Simulation summary

At the scalar-relativistic r2SCAN level, an isolated pair of neutral La and Hf atoms (lowest electronic state found, the interaction energy over the bare nuclei's repulsion) (remark: not checked against measurements) shows an interatomic screening function at 0.9 Å separation of 0.00720 and an interatomic screening function at 1 Å separation of 0.00505.